[DFT-r2SCAN] ZnCr₄C₂P in P6̄m2, #187: relative change in magnetic moment per unit volumetric strain, (dM/M)/(dV/V) = 1.67, bulk modulus = 125 GPa
[DFT-r2SCAN] Fe₂Si in P4/mmm, #123: max. atomic-sphere spin moment ms = 2.87 μB
[DFT-r2SCAN] Sn₃Nb₁₂As in Pmmm, #47: ρ × λ (worst axis) = 16.0 ×10⁻¹⁶ Ω m²
[DFT-r2SCAN] InMnNi₂ in I4/mmm, #139: interband ε2 at 3 eV = 9.4, interband ε2 at 5 eV = 6.2
[DFT-r2SCAN] LaCe2Pd2Cu2Si4 in Immm: PDOS(EF) of silicon 3p orbitals per eV per atom of Si = 0.49
[DFT-r2SCAN] Ga₅Au₄Y₂ in Fmmm, #69: Bader partial charge averaged over Y sites = 1.72 e, Bader partial charge averaged over Au sites = -0.96 e, Bader partial charge averaged over Ga sites = 0.08 e
[DFT-r2SCAN] BaAl2Sn2 in P4/nmm: Bader partial charge averaged over Ba sites = 1.27 e, Bader partial charge averaged over Al sites = 0.66 e, Bader partial charge averaged over Sn sites = -1.29 e
[r2SCAN+rVV10] Bi₂CeRb₃Te₆ in C2/m, #12: minimum Bi–Te interatomic distance = 3.16 Å, minimum Ce–Te interatomic distance = 3.21 Å, minimum Rb–Te interatomic distance = 3.61 Å
[r2SCAN+U+rVV10] MnNa₃K₃Br₈ in R3̄m, #166: Bader partial charge averaged over K sites = 0.83 e, Bader partial charge averaged over Na sites = 0.88 e, Bader partial charge averaged over Mn sites = 1.37 e, Bader partial charge averaged over Br sites = -0.81 e
[r2SCAN+rVV10] C₄H₁₇N₈O₄PS₂ in P1̄, #2: conduction-band effective mass = 4.20 m_e
[DFT-r2SCAN] Hf4NiGe in I422: DOS at EF = 1.21 per eV per atom
[DFT-r2SCAN] In₃AuYb₃Ge₂ in P6̄2m, #189: reflectivity for light of wavelength 450 nm = 56 %, reflectivity for light of wavelength 550 nm = 58 %, reflectivity for light of wavelength 633 nm = 57 %, reflectivity for light of wavelength 650 nm = 57 %
[DFT-r2SCAN] Ga₂ZnAuRh₄ in P4/mmm, #123: unscreened Drude plasma energy = 4.81 eV, energy of the lowest plasmon mode = 18.31 eV, localized surface plasmon resonance quality factor −ε1/ε2 at 633 nm = 0.01, solar absorptance of an opaque sample = 41 %, visible light transmission (VLT) through a 10 nm film = 23 %, width of the hyperbolic region = 0.00 eV
[DFT-r2SCAN] IrZrSi in P6̄2m, #189: Bader partial charge averaged over Zr sites = 1.66 e, Bader partial charge averaged over Ir sites = -1.50 e, Bader partial charge averaged over Si sites = -0.17 e
[r2SCAN+rVV10] U₂CeRb₂Se₆ in C2/m, #12: magnetic moment per atom = 0.55 μB per atom
[DFT-r2SCAN] NbPaK₂O₆ in P4mm, #99: conduction-band effective mass = 4.10 m_e
[DFT-r2SCAN] Fe₂Zr₃Ge₄ in C2/m, #12 (remark: metallic, and in good metals electrons carry most of the heat): ratio of bulk to shear moduli (K/G) = 1.95, longitudinal sound velocity = 5.44 km s⁻¹, shear wave velocity = 3.00 km s⁻¹, average speed of sound = 3.35 km s⁻¹, Debye temperature (ΘD) = 389 K, κ_min = 0.97 W m-1 K-1
[r2SCAN+rVV10] Cs₄ICl₃ in Cmmm, #65: formation energy from the elements = -2.15 eV atom⁻¹
[DFT-r2SCAN] MnRu3 in Pmmn: mean atoms-in-molecules (AIM) basin volume for Mn = 9.9 Å^3, mean atoms-in-molecules (AIM) basin volume for Ru = 14.6 Å^3
[DFT-r2SCAN] VAgLi₂Se₄ in I4̄, #82: energy separation between the two highest valence bands = 0.14 eV
[r2SCAN+U] TiPaCr₂O₈ in I4̄m2, #119: valence-band effective DOS at room temperature = 9.8e+19 cm⁻³, energy separation to the next valence band of the same spin = 0.02 eV, depth of the opposite-spin valence-band top below the VBM = 1.39 eV
[DFT-r2SCAN] Rh₂RuHfB in P4/mmm, #123: minimum Rh–B interatomic distance = 2.04 Å, minimum Ru–B interatomic distance = 2.06 Å, minimum Hf–Ru interatomic distance = 2.88 Å
[DFT-r2SCAN] Ag₂PdF in P4/mmm, #123: PDOS(EF) of palladium 4d orbitals per eV per atom of Pd = 0.46, PDOS(EF) of silver 4d orbitals per eV per atom of Ag = 0.045, PDOS(EF) of fluorine 2p orbitals per eV per atom of F = 0.039
[DFT-r2SCAN] CsNpSF2 in Cmcm: minimum Np–F interatomic distance = 2.24 Å, minimum Np–S interatomic distance = 2.88 Å, minimum Cs–F interatomic distance = 2.97 Å
[DFT-r2SCAN] GaFe₅Ta₂B₂ in P4/mbm, #127: total spin moment (SOC included) = 1.20 μB per formula unit
[DFT-r2SCAN] CaB₅O₇F₃ in Cmc2₁, #36: second-order elastic constant C11 = 197 GPa, second-order elastic constant C12 = 9.4 GPa, second-order elastic constant C13 = 16.8 GPa, second-order elastic constant C22 = 107 GPa, second-order elastic constant C23 = 17.0 GPa, second-order elastic constant C33 = 77.2 GPa
[r2SCAN+rVV10] ThMnRa₃S₆ in R3̄c, #167: energy above the ground-state hull = 0.0 meV/atom, cohesive energy = 5.18 eV atom⁻¹, theoretical density = 6.23 g/cm³, spin-orbit-corrected formation energy per atom = -2.149 eV atom⁻¹
[DFT-r2SCAN] orthorhombic Ba₂SiO₄: per-atom electron population of the occupied Ba(5p) states = 5.9, normalized first moment of the occupied Ba 5p projected density of states about the VBM = -10.44 eV, per-atom electron population of the occupied Si(3p) states = 0.9, normalized first moment of the occupied Si 3p projected density of states about the VBM = -3.19 eV, per-atom electron population of the occupied O(2p) states = 5.3, normalized first moment of the occupied O 2p projected density of states about the VBM = -1.68 eV
[DFT-r2SCAN] Ga₃La₂Si in Pmm2, #25: wavelength at the reflectance minimum = 480 nm, minimum reflectance of the dip = 41 %
[DFT-HSE06] Cd₂SrCl₆ in P3̄1m, #162: theoretical bandgap energy = 5.30 eV
[DFT-r2SCAN] Y₂GeS₅ in P2₁/c, #14: formation energy from the elements = -1.61 eV atom⁻¹
[DFT-r2SCAN] PtRb₂O₂ in I4/mmm, #139: Vzz(Rb) = 2.01 ×10²¹ V/m², η of the EFG at Rb = 0.01, modulus of the rubidium nuclear quadrupole coupling e²Qq/h = 6.49 MHz, highest zero-field quadrupole resonance frequency of the Rb nuclei = 3.25 MHz, Vzz(O) = -0.26 ×10²¹ V/m², η of the EFG at O = 0.02